## β1-Cu3Al in Fm-3m, Ir substituting for Al, 1 in 8
vdW-DF3-opt1 results
density of states N(E) averaged over approximately EF ± 0.4 eV: 0.287 states/eV per atom

## Cs₄RuO₄ in C2/m, No. 12, (010) face, film thickness 9.9 Å
LDA results
remark: doubtful: it includes the strain energy of another functional's geometry
specific surface energy: 0.54 J m⁻²